At the r2SCAN+rVV10, from the elastic constants level, TlGeTe2 in P21/c, monoclinic shows a compressional wave speed in the polycrystal of 2.18 km/s, a polycrystalline transverse sound velocity of 1.16 km/s and a θD from the elastic constants Cij of 116 K.